Calculated properties

Crystal & Symmetry & System & Theory & Formation energy of the defect with the Fermi level at mid-gap, under growth conditions that favour it [eV] & Interstitial E_f at EF = Eg/2 (elemental chemical potential) [eV] \\
\hline
zirconium oxide (ZrO2) & P4_2/nmc, No. 137 & point defect Ni_i & the study of a defect (r²SCAN, against HSE06's band edges) & 2.20 & 2.20 \\